DFT results

monoclinic Ba3SbP (P21/c, no. 14) by r2SCAN+rVV10 → formation enthalpy -1.25 eV atom⁻¹